{"compound": "4H-silver iodide", "space_group": "P63mc, no. 186", "system": "atomically thin sheet, layer count 4", "method": "optPBE-vdW", "remark": "doubtful", "electron affinity [eV]": 4.2}
{"compound": "NaSO2", "space_group": "P2/c, no. 13", "system": "(001) face, film thickness 5.8 Å", "method": "PBEsol", "electron affinity [eV]": 1.6}
{"compound": "cesium bromodiiodide", "space_group": "Pnma, no. 62", "system": "(010) face, film thickness 13.1 Å", "method": "PBEsol", "electron affinity [eV]": 3.8}
{"compound": "Cs2PdTe2", "space_group": "Immm, no. 71", "system": "(100) face, film thickness 8.1 Å", "method": "r2SCAN", "electron affinity [eV]": 2.3}
{"compound": "YLuO3", "space_group": "R3c, no. 161", "system": "(11-20) face, film thickness 11.4 Å", "method": "WC", "electron affinity [eV]": 2.1}
{"compound": "Mo4S5Se2Te", "system": "neutral Te-on-Se antisite defect (site 2 of 2) in a sheet, 36 atoms per supercell", "method": "PBEsol", "remark": "doubtful", "electron affinity [eV]": 3.7}
{"compound": "InSb3STe5", "space_group": "Cm, no. 8", "system": "atomically thin sheet, layer count 3", "method": "HISS", "remark": "doubtful", "electron affinity [eV]": 4.9}
{"compound": "potassium niobate", "space_group": "R-3, no. 148", "system": "(11-20) face, film thickness 10.9 Å", "method": "HSE06", "electron affinity [eV]": 2.1}
{"compound": "Cs2CeI6", "space_group": "Fm-3m, no. 225", "system": "(111) face, film thickness 6.8 Å", "method": "r2SCAN", "electron affinity [eV]": 5.1}
{"compound": "MnZn2N3", "space_group": "Cmc21", "system": "(100) surface, 4.7 Å film", "method": "HSE03", "remark": "not the ground state; doubtful: this k-mesh is coarse for a metal", "electron affinity [eV]": 4.0}
{"compound": "Ga2SnI6", "space_group": "R3", "system": "sheet, 1 layer", "method": "LDA", "electron affinity [eV]": 4.0}
{"compound": "Fr2PdH6", "space_group": "Fm-3m, no. 225", "system": "(110) face, film thickness 9.6 Å", "method": "r2SCAN", "electron affinity [eV]": 1.5}